PET-OMAD-S (machine-learned potential) gives rhombohedral Zr3SeS2 (space group R32) a V/N of 18.0 Å3/atom.
HSE06+D3 gives CO2 (space group Pa-3) (at 2 GPa) (remark: doubtful: two programs disagree under rVV10) a ΔV/V_0 of -14.40 %.
GGA-PBEsol gives tetragonal Ta3Nb (space group P42/mmc) (keeping the NbW3 lattice) a theoretical electronic band gap of 0.00 eV.
PET-OMat-S (machine-learned potential) gives tetragonal CuNi2Y3 (space group P4/mmm) a bulk modulus K of 80 GPa.
SCAN predicts that CoPtO2 delafossite (under biaxial strain of +2.4% in the (0001) plane, other dimensions fixed) has a strain energy of 18.87 meV/atom and a mean in-plane stress σ_∥ (positive = tensile) of 12.08 GPa.
rev-vdW-DF2 gives ZnGaSbTe (space group R3m) a theoretical electronic band gap of 0.34 eV.
LDA (VWN) predicts that tetragonal NiPtHfSi2 (space group I-4m2) has an electronic DOS in a window of about ±0.2 eV centered on the Fermi energy of 0.632 states/eV per atom.
GGA-PBEsol gives Al4N3Sb (space group Pm) a V/N of 15.1 Å3/atom.